Simulation summary

Compound  System  Theory  Remark  Result
bare (111)-oriented rhodium surface  ordered monolayer of the thiol C7H8S (R-SH → RS* + ½ H2, R = benzyl), 3.22 molecules per nm², 1 per cell  rev-vdW-DF2  not checked against measurements  reaction energy per molecule (from the uncoated surface and the gas, negative if favourable) -2.43 eV; reaction energy per area (from the uncoated surface and the gas, negative if favourable) -7.8 eV/nm²; work function of the uncoated surface 5.46 eV
bare RuAl(110)  ordered monolayer of C6H6O (R-OH → RO* + ½ H2, R = phenyl), 3.99 molecules per nm², 2 per cell  BEEF-vdW on rev-vdW-DF2 geometries  not checked against measurements; r2SCAN+rVV10's magnetism here may be an artefact  reaction energy per molecule (from the uncoated surface and the gas, negative if favourable) -0.71 eV; work function of the uncoated surface 4.92 eV
bare Ta(110)  ordered monolayer of the carboxylic acid C12H24O2 (R-COOH → RCOO* + ½ H2, R = undecyl), 4.35 molecules per nm², 1 per cell  BEEF-vdW on rev-vdW-DF2 geometries  not checked against measurements; a carboxylate has bent over, and binds through its carbon too  reaction energy per molecule (from the uncoated surface and the gas, negative if favourable) -3.52 eV
bare (0001)-oriented ruthenium surface  ordered monolayer of the phosphonic acid C18H39O3P (R-PO(OH)2 → RPO3* + H2, R = octadecyl), 4.54 molecules per nm², 2 per cell  rev-vdW-DF2  not checked against measurements  reaction energy per molecule (from the uncoated surface and the gas, negative if favourable) -3.42 eV; reaction energy per area (from the uncoated surface and the gas, negative if favourable) -15.5 eV/nm²; work function of the uncoated surface 5.34 eV